{"formula": "α-quartz SiO2(0001) with 9.7 F per nm²", "case": "surface Si atom (bonded to 2 F and 2 O, and to O of the adsorbate; 1.2 Å below the adsorbate-free surface's top heavy atom) beside intact adsorbed MeOH, coverage 0.70 × 10¹⁴ cm⁻²", "xc": "r²SCAN+rVV10", "smallest bond length d(Si–F) [angstrom]": 1.58, "largest bond length d(Si–F) [angstrom]": 1.60, "smallest bond length d(Si–O) [angstrom]": 1.62, "largest bond length d(Si–O) [angstrom]": 1.67, "Si–O bond length to the adsorbate [angstrom]": 2.11}